Compound	Symmetry	System	Method	Cell volume per atom [Å3/atom]
Bi3SbSe2Te4	R3m	+1.5% uniaxial strain along [1-100]	GFN1-xTB (tight binding)	29